At the r2SCAN level, Fe$_{5}$Mo [C2/m] (remark: doubtful) shows a density of states within about 0.2 eV of the Fermi level of 0.580 states/eV per atom, a spin polarisation near the Fermi level of 10.42 % and a largest spin moment on one atom of 2.718 μB.

At the PBEsol level, Zn$_{2}$Pt$_{4}$HfY [P$\bar{6}$m2] shows a density of states within about 0.2 eV of the Fermi level of 0.394 states/eV per atom, a shear modulus (Hill average) of 53.21 GPa, a Young's modulus (Hill average) of 143.9 GPa, an elastic constant C11 of 242.1 GPa, an elastic constant C12 of 143.2 GPa and an elastic constant C13 of 111.0 GPa.

According to rMS-RPBEl, CuTi$_{2}$B$_{2}$ [P4/mbm] has a density of states within about 0.2 eV of the Fermi level of 0.515 states/eV per atom.

According to PBEsol, Ag$_{2}$CuSr$_{3}$As$_{3}$ [R32] (-3% biaxial strain in the (10-10) plane) has a density of states within about 0.2 eV of the Fermi level of 0.185 states/eV per atom, an energy relative to the unstrained cell of 16.29 meV/atom and a mean in-plane stress, positive in tension of -3.913 GPa.

At the PBEsol level, AlNiMnW [F$\bar{4}$3m] (+3% shear strain between [001] and [110]) shows a density of states within about 0.2 eV of the Fermi level of 1.158 states/eV per atom, a mean Fermi velocity of 2.505 10⁵ m/s, an energy relative to the unstrained cell of 4.214 meV/atom and a shear stress of 3.599 GPa.

At the PBEsol+SOC level, MoMgBr$_{6}$ [R$\bar{3}$] shows a density of states within about 0.2 eV of the Fermi level of 0.467 states/eV per atom, a largest spin moment on one atom of 1.665 μB and a largest orbital moment on one atom, in size of 0.072 μB.

At the LDA (VWN) level, ZnCa$_{3}$ [P$\bar{6}$m2] shows a density of states within about 0.2 eV of the Fermi level of 1.185 states/eV per atom.

At the HISS level, dinickel boride [I4/mcm] (+2.4% uniaxial strain along [001]) shows a density of states within about 0.2 eV of the Fermi level of 0.324 states/eV per atom, an energy relative to the unstrained cell of 4.547 meV/atom and a uniaxial stress, positive in tension of 7.283 GPa.

At the r2SCAN level, C15b SnCu$_{4}$Mg shows a density of states within about 0.2 eV of the Fermi level of 0.142 states/eV per atom.

According to PBEsol, ZnTi$_{2}$Hf [P4/mmm] has a density of states within about 0.2 eV of the Fermi level of 0.996 states/eV per atom, a shear modulus (Hill average) of 57.65 GPa, a Young's modulus (Hill average) of 148.5 GPa, an elastic constant C11 of 179.8 GPa, an elastic constant C12 of 90.38 GPa and an elastic constant C13 of 84.87 GPa.

At the mBEEF level, Au3In [Pm-3m] (on the lattice of Pd3In) shows a density of states within about 0.2 eV of the Fermi level of 0.270 states/eV per atom and a mean Fermi velocity of 12.96 10⁵ m/s.

At the TPSS level, HfTe [Pnma] shows a density of states within about 0.2 eV of the Fermi level of 0.339 states/eV per atom.

At the SCAN+rVV10 level, CrIr3 [Pm-3m] shows a density of states within about 0.2 eV of the Fermi level of 0.632 states/eV per atom, a mean Fermi velocity of 6.233 10⁵ m/s, a spin polarisation near the Fermi level of 35.95 % and a largest spin moment on one atom of 2.044 μB.

According to LDA, AlZr$_{2}$Sc [P4/mmm] has a density of states within about 0.2 eV of the Fermi level of 1.151 states/eV per atom, a mean Fermi velocity of 2.523 10⁵ m/s, a shear modulus (Hill average) of 42.00 GPa, a Young's modulus (Hill average) of 109.6 GPa, an elastic constant C11 of 140.5 GPa and an elastic constant C12 of 63.71 GPa.

At the r2SCAN+D3(BJ) level, SnHfSe$_{2}$Te$_{2}$ [P$\bar{3}$m1] (-3.6% uniaxial strain along [0001]) shows a density of states within about 0.2 eV of the Fermi level of 0.137 states/eV per atom, an energy relative to the unstrained cell of 4.078 meV/atom and a uniaxial stress, positive in tension of -1.324 GPa.

At the r2SCAN level, Sn$_{8}$AgCu [C222] shows a density of states within about 0.2 eV of the Fermi level of 0.424 states/eV per atom.

According to optB88-vdW, Hf2SSeTe2 [No. 156] has a density of states within about 0.2 eV of the Fermi level of 0.145 states/eV per atom, a shear modulus (Hill average) of 20.28 GPa, a Young's modulus (Hill average) of 50.35 GPa, an elastic constant C11 of 101.9 GPa, an elastic constant C12 of 22.16 GPa and an elastic constant C13 of 11.73 GPa.

According to LDA, Hf4Fe [I4/m] (at 6 GPa) has a density of states within about 0.2 eV of the Fermi level of 1.144 states/eV per atom and a largest spin moment on one atom of 0.008 μB.

According to LDA, NbTiSiGe [Pmm2] has a density of states within about 0.2 eV of the Fermi level of 0.605 states/eV per atom and a mean Fermi velocity of 4.578 10⁵ m/s.

At the r2SCAN level, NiTi$_{3}$ [P4/mmm] shows a density of states within about 0.2 eV of the Fermi level of 1.090 states/eV per atom, a mean Fermi velocity of 2.356 10⁵ m/s, a Drude plasma energy (mean over directions) of 3.550 eV, a Drude plasma energy (in the basal plane) of 3.790 eV, a Drude plasma energy (along c) of 3.014 eV and a resistivity times mean free path, ρλ (mean over directions) of 11.24 10⁻¹⁶ Ω m².

At the PBEsol level, MoCuZn [P4mm] shows a density of states within about 0.2 eV of the Fermi level of 0.506 states/eV per atom, a shear modulus (Hill average) of 58.12 GPa, a Young's modulus (Hill average) of 156.9 GPa, an elastic constant C11 of 294.5 GPa, an elastic constant C12 of 105.8 GPa and an elastic constant C13 of 143.2 GPa.

At the WC level, InAl3N3As [P3m1] shows a density of states within about 0.2 eV of the Fermi level of 0.113 states/eV per atom.

At the LDA level, rhombohedral arsenic (-3% uniaxial strain along [11-20]) shows a density of states within about 0.2 eV of the Fermi level of 0.084 states/eV per atom, an energy relative to the unstrained cell of 6.535 meV/atom and a uniaxial stress, positive in tension of -3.148 GPa.

At the LDA level, Au$_{3}$Ru [Cmmm] shows a density of states within about 0.2 eV of the Fermi level of 0.739 states/eV per atom and a mean Fermi velocity of 3.741 10⁵ m/s.

At the SG4 level, Sn$_{2}$La [P$\bar{3}$m1] (on the lattice of SrSn2) shows a density of states within about 0.2 eV of the Fermi level of 1.069 states/eV per atom, a mean Fermi velocity of 4.183 10⁵ m/s, a Drude plasma energy (mean over directions) of 4.593 eV, a Drude plasma energy (in the basal plane) of 4.767 eV, a Drude plasma energy (along c) of 4.222 eV and a resistivity times mean free path, ρλ (mean over directions) of 12.08 10⁻¹⁶ Ω m².

At the HSE06 level, GaNiTi [P$\bar{6}$2m] (+0.5% biaxial strain in the (10-10) plane) shows a density of states within about 0.2 eV of the Fermi level of 0.327 states/eV per atom, an energy relative to the unstrained cell of 0.466 meV/atom and a mean in-plane stress, positive in tension of 1.280 GPa.

At the r2SCAN+SOC level, AlHfTi$_{6}$ [P$\bar{6}$m2] shows a density of states within about 0.2 eV of the Fermi level of 0.816 states/eV per atom.

According to OFR2, Sn$_{2}$In$_{7}$ [P$\bar{3}$1m] (+1.6% biaxial strain in the (11-20) plane) has a density of states within about 0.2 eV of the Fermi level of 0.450 states/eV per atom, an energy relative to the unstrained cell of 2.986 meV/atom and a mean in-plane stress, positive in tension of 1.189 GPa.

According to N12, CoNb$_{2}$ [I4/mmm] has a density of states within about 0.2 eV of the Fermi level of 0.993 states/eV per atom, a mean Fermi velocity of 2.884 10⁵ m/s, a spin polarisation near the Fermi level of -11.29 % and a largest spin moment on one atom of 0.430 μB.

At the N12 level, Ga$_{2}$Al$_{2}$Y [I4/mmm] shows a density of states within about 0.2 eV of the Fermi level of 0.562 states/eV per atom.

At the OFR2 level, Al$_{3}$RhRu$_{3}$Ta [Amm2] shows a density of states within about 0.2 eV of the Fermi level of 0.305 states/eV per atom.

According to SOGGA11, VTiB2 [Amm2] (at 10 GPa) has a density of states within about 0.2 eV of the Fermi level of 0.474 states/eV per atom and a mean Fermi velocity of 3.586 10⁵ m/s.